DFT results

rev-vdW-DF2 run on the reaction Ta(N(CH3)2)4(NH)* + H* → Ta(N(CH3)2)3(NH)* + HN(CH3)2* on N-terminated ε-TaN(10-11) finished: Ta-N bond length in the transition state (breaking bond) = 2.39 Å, TS N···H distance (bond formation) = 1.31 Å, transition-state imaginary-mode wavenumber with immobile slab atoms, sign dropped = 1171 cm⁻¹, Bader charge on the adsorbate in the transition state (net) = -0.58 e, zero-point energy contribution to the forward activation barrier = -0.02 eV